Computed values

Co1 Mo1 Ni1 (space group No. 156) was studied in MACE-MPA-0 (machine-learned potential), where its G$_{VRH}$ equals 43.94 GPa, its VRH Young's modulus equals 122.8 GPa, its second-order elastic constant C$_{11}$ equals 298.9 GPa, its second-order elastic constant C$_{12}$ equals 195.5 GPa, its second-order elastic constant C$_{13}$ equals 117.2 GPa and its second-order elastic constant C$_{33}$ equals 348.6 GPa.
An aluminum-on-zinc substitution in ordered Mg$_{0.5}$Zn$_{0.5}$S (space group No. 31) (1 in 16) was studied in r2SCAN, where its unit-cell parameter a equals 3.945 Å, its unit-cell parameter b equals 6.792 Å, its lattice constant c equals 6.324 Å, its average bond length at the dopant site (4 nearest neighbors) equals 2.298 Å and its relative change in volume per atom equals 0.403 %.
Within HISS, Au2 Nb1 Zn3(110) (space group No. 123) (8.1 Å film) is found to have a calculated energy gap of 0.00 eV.
K2OsO2F4 (space group C2/m) was studied in r2SCAN, where its calculated energy gap equals 1.71 eV.
Within HSE06, the (010) surface of SnBiSe3 (space group P21/m) (4.0 Å film) is found to have an E$_{vac}$ − E$_{CBM}$ of 4.53 eV.
Within r2SCANh, a neutral missing selenium atom (site 3 of 3) in Ba2 Se3 Zn1 (space group No. 62) (48-atom cell) is found to have a calculated largest energy gap near the Fermi level of 1.809 eV and a calculated HOMO-LUMO gap of 1.809 eV.
Within HSE06, a neutral missing aluminum atom (site 1 of 2) in Al2 Cu1 Ni1 Pt2 (space group No. 160) (24-atom cell) is found to have a density of states within about 0.4 eV of the Fermi energy of 0.324 states/eV per atom.
A sheet of Br6 Re1 Tl2 (space group No. 12) (2 layers) was studied in HSEsol (remark: not the ground state), where its calculated energy gap equals 2.10 eV.
A neutral missing phosphorus atom in Ca1 P2 Pt4 (space group No. 136) (28-atom cell, from the pure elements) was studied in PET-OMAD-S (machine-learned potential), where its ΔE$_f$ equals 2.05 eV.
Ba1 Ir1 P2 Rh1 (space group No. 119) was studied in HSE06, where its density of states within about 0.2 eV of the Fermi energy equals 0.405 states/eV per atom.
Within r2SCAN+rVV10+SOC, Au8 Pd2 Y1(100) (space group No. 12) (21.6 Å film) is found to have a density of states within about 0.2 eV of the Fermi energy of 0.375 states/eV per atom.
Ag1 B1 C4 N4 (space group No. 215) was studied in PBE0, where its calculated largest energy gap near the Fermi level equals 6.913 eV and its calculated HOMO-LUMO gap equals 6.913 eV.
A ruthenium-on-iron substitution in D019 Fe$_3$Ga (1 in 18) was studied in PBEsol, where its substitutional energy equals 0.31 eV.
Ba1 Ga1 Pd1 Sr1(11-20) (space group No. 160) (8.9 Å film) was studied in r2SCAN, where its density of states within about 0.2 eV of the Fermi energy equals 0.849 states/eV per atom.
Bi4 In8 S1 Se3 (space group No. 21) was studied in HSE06, where its calculated energy gap equals 0.00 eV.
Ba3 Nb4 O12 (space group No. 229) was studied in LDA (remark: doubtful: the k-mesh, or the interpolation on it, may be too coarse), where its density of states within about 0.4 eV of the Fermi energy equals 0.171 states/eV per atom.